First-principles data

When the Si vacancy at the Si core of the Lomer edge dislocation in SiC (space group F-43m) (Burgers vector 1/2⟨110⟩, line along ⟨110⟩, glide plane (001), core structure: 5/7 ring, one defect per 12.3 Å of line) is calculated with r²SCAN (remark: the crystal between the cell's cores is strongly sheared; a neighbour fills the vacancy at the core or in the bulk), the distance of the lowest-energy site from the dislocation core centre, charge state +1 is 3.5 angstrom.
When the Ge vacancy at the Lomer edge dislocation in Ge (space group Fd-3m) (Burgers vector 1/2⟨110⟩, line along ⟨110⟩, glide plane (001), core structure: 5/7 ring, one defect per 16.1 Å of line) is calculated with r²SCAN (remark: the crystal between the cell's cores is strongly sheared), the distance of the lowest-energy site from the dislocation core centre, charge state 0 is 4.4 angstrom.
We ran r²SCAN on Si interstitial at the Lomer dislocation in Si (space group Fd-3m, No. 227) (Burgers vector 1/2⟨110⟩, line along ⟨110⟩, glide plane (001), core structure: 5/7 ring, one defect per 15.4 Å of line) (remark: the crystal between the cell's cores is strongly sheared) and found that its distance of the lowest-energy site from the dislocation core centre, charge state 0 is 1.3 angstrom and its excess Voronoi volume of its most stable site in the clean dislocation core, for charge state 0 is 9.0 %.
When V_As at the Ga core of the 90° Shockley partial dislocation in AsGa (space group F-43m, No. 216) (Burgers vector 1/6⟨112⟩, line along ⟨110⟩, glide plane (111), core structure: glide set, with the double-period reconstruction, one defect per 16.0 Å of line) is calculated with r²SCAN, the distance of the lowest-energy site from the dislocation core centre, charge state +1 is 0.8 angstrom and the excess Voronoi volume of its most stable site in the clean dislocation core, for charge state +1 is 2.0 %.
We ran GGA-PBEsol on Ru interstitial at the 1/3⟨11-20⟩(0001) edge dislocation in Ru (space group P6_3/mmc, No. 194) (Burgers vector 1/3⟨11-20⟩, line along ⟨1-100⟩, glide plane (0001), one defect per 9.3 Å of line) and found that its distance from the dislocation core center to the most stable site is 1.7 angstrom and its excess Voronoi volume of its most stable site in the clean dislocation core is 6.8 %.
When the Ga vacancy at the threading screw (c-type) dislocation in GaN (space group P63mc) (Burgers vector [0001], line along [0001], lowest core structure found, one defect per 10.4 Å of line) is calculated with r²SCAN, the distance of the lowest-energy site from the dislocation core centre, charge state +1 is 1.2 angstrom and the excess Voronoi volume of its most stable site in the clean dislocation core, for charge state +1 is 7.6 %.
When Mo on an interstitial site at the 90° (edge) 1/2⟨111⟩ dislocation in Mo (space group Im-3m, No. 229) (Burgers vector 1/2⟨111⟩, line along ⟨112⟩, glide plane (110), one defect per 7.7 Å of line) is calculated with GGA-PBEsol, the distance from the dislocation core center to the most stable site is 1.7 angstrom and the excess Voronoi volume of its most stable site in the clean dislocation core is 9.6 %.